Simulation summary

ordered CdS0.25Se0.25Te0.5 (space group Pm, No. 6), uniaxially strained by +1% along [010] | PBE+D3(BJ) (remark: doubtful: the gap is so narrow that the bands may be crossed or inverted) | theoretical electronic band gap 0.1 eV